According to HSE06 (relaxed in HSE06), H_O (one H in an O vacancy) in amorphous In2O3, modelled in 150-atom cells (sample size 7 (sites that can act as electron traps), Fermi level at EC) (remark: a learned potential made the glass; not checked against measurements) has a share of sites whose stable charge is +1 of 100 %. According to r²SCAN, an O vacancy holding one H in amorphous In-Sn-Zn oxide (In:Sn:Zn = 1:1:1) (12 sampled sites that can trap electrons, Fermi level at the conduction band minimum) (remark: a learned potential made the glass; not checked against measurements) has a share of sites whose stable charge is +1 of 100 %.